| Compound | Symmetry | Case | Method | Remark | Electron affinity [eV] |
|---|---|---|---|---|---|
| Sr5S4Se | C2/m | (100) face, 6.1 Å thick | TM | - | 2.94 |
| ScBi2S4Cl | C2/m | (010) face, 9.8 Å thick | HSE06 hybrid DFT | - | 4.55 |
| Sc2Ga3AlN6 | Cmmm | (010) face, 12.8 Å thick | HSE06 hybrid DFT | - | 2.72 |
| SiSn | P4322 | (001) surface, 8.9 Å film, hydrogen-capped | MS-B86bl | - | 3.46 |
| Na2ZnPH | P2_1/m | (010) face, 9.9 Å thick | DFT-LDA | - | 2.68 |
| Cd2HgSeTe2 | Cmc2_1 | (010) face, 7.8 Å thick | DFT (PBEsol) | - | 4.18 |
| BaMg2FeH8 | P-3m1 | (10-10) face, 7.8 Å thick | HSE06 hybrid DFT | - | 1.48 |
| Sn2Zr3Se8 | C2/m | (110) face, 6.7 Å thick | HISS | - | 4.18 |
| InAl2NP2 | I-4m2 | (100) face, 9.4 Å thick | DFT-LDA | - | 4.53 |
| SrRhF6 | R-3m | (11-20) face, 3.6 Å thick | HSE06 hybrid DFT | - | 6.44 |
| bismuth(III) oxide | Pbcn | (010) face, 7.8 Å thick | r2SCAN+D4 | - | 2.04 |
| ZrSSe | P2/m | free-standing 2D crystal, 3L | vdW-DF | - | 5.35 |
| LiTlSe2 | I-42d | (110) face, 8.4 Å thick | WC | - | 4.60 |
| Pb2SnSTe2 | P3m1 | (11-20) face, 8.8 Å thick | r2SCAN+rVV10+SOC | - | 3.87 |
| Sn2GeSiO8 | Imm2 | (010) face, 9.7 Å thick | HSEsol | - | 5.63 |
| GaBAs2 | P3m1 | (11-20) face, 11.0 Å thick | DFT (PBEsol) | - | 4.31 |
| Ni5O8 | C2/m | (100) face, 9.0 Å thick | HSE06 hybrid DFT | not the ground state | 4.30 |
| LiSbS | P21/m | (100) surface, 8.8 Å film | HSE06 hybrid DFT | - | 3.85 |
| CdHgZn3Te5 | Cm | (010) face, 4.4 Å thick | DFT (PBEsol) | - | 3.29 |
| Pb4CdS5 | I4/m | (001) face, 11.7 Å thick | DFT (PBEsol) | - | 3.17 |
| SrCaTe4 | P4/nbm | (100) face, 6.8 Å thick | sX-LDA | - | 4.12 |
| Li2MgZnN2 | R3m | (11-20) surface, 8.7 Å film | DFT-LDA | - | 3.16 |
| Mo4AlS8 | I-4m2 | (001) face, 4.8 Å thick | HISS | doubtful: this k-mesh is coarse for a metal | 4.52 |
| Fr2Zn2Te3 | C2/m | (010) face, 11.2 Å thick | HSE12s | doubtful: the cell's symmetry or starting geometry may have kept it from a lower structure | 2.32 |